Computed values

HSE06 on r2SCAN geometries gives an O atom (bonded to 1 In and 2 Ga; 3.62 Å from the defect) at interstitial H (charge +1; as a hydroxyl; nearest metals Zn at 2.3 Å, Ga at 2.4 Å, Zn at 2.8 Å, Zn at 2.9 Å and Zn at 3.1 Å) in low-density amorphous InGaZnO4 (5.53 g/cm³) (remark: such values missed their lab check; a learned potential made the glass) a quadrupole coupling C_Q of ¹⁷O of 5.00 MHz.